Calculated properties

PBEsol predicts that the band of the Sn-O stretch of OH bonded to Sn (the lower in wavenumber of 2 such; one mode per cell) at the reacting site before the step Sn-O-H* + HfCl4 → Sn-O-HfCl3* + HCl (earlier: SnCl4 binds at O-H and loses Cl as HCl, then H2O replaces the grafted group's Cl with OH, releasing HCl (three times)) on α-cristobalite SiO$_2$(101) slab bearing 4.9 single silanols (≡Si-OH) per square nanometer of surface (1.6 nm² per periodic cell) (remark: such values missed their lab check in r2SCAN+rVV10) has a band position (harmonic approximation) of 528 cm^-1.